Computed values

According to DFT-r2SCAN, diffusion of the F$_{O}$-V$_{O}$ complex in rhombohedral lanthanum aluminate (path: the lowest for long-range travel, charge +1) (remark: rough, as the host's stress is far from linear; a rival form or path lies close; the pair may not be bound; an unconfirmed saddle; it may have changed its form; not checked against measurements) has a diffusion barrier for the most favourable orientation under uniaxial [100] loading, strain +1% of 2.913 eV.